Simulation summary

| formula | symmetry | case | functional | calculated bandgap [eV] |
|---|---|---|---|---|
| orthorhombic HfSnGe2O8 | Imm2, No. 44 | - | GGA-PBEsol | 1.56 |
| (100) tetragonal Ag2Sn surface | I4/mmm, No. 139 | 3.6 Å thick film | GGA-PBEsol | 0.00 |